{"compound": "Sn₃N₄ (tritin tetranitride)", "space_group": "P31c", "system": "Ga on the Sn site (GaSn) (site 1 of 2), 1 in 12", "method": "r2SCAN meta-GGA", "remark": "doubtful", "total spin moment per cell [μB]": 0.499, "largest local spin magnetic moment μ_spin [μB]": 0.134}